CrNb$_{2}$Pt$_{9}$ [No. 123] was studied in DFT (r2SCAN), where its site moments (Nb) equals 0.14 μB and its site moments (Cr) equals 3.57 μB.
Within r2SCAN+rVV10, CuC$_{10}$N$_{2}$H$_{8}$Br$_{4}$ [No. 2] is found to have a site moments (N) of 0.05 μB and a site moments (Cu) of 0.54 μB.
CoO$_{5}$PuSr [No. 15] was studied in r2SCAN+U, where its site moments (Co) equals 2.42 μB and its site moments (Pu) equals 2.13 μB.
HINpTe [No. 160] was studied in r2SCAN+rVV10, where its site moments (Np) equals 2.99 μB, its site moments (Te) equals -0.36 μB and its site moments (I) equals -0.05 μB.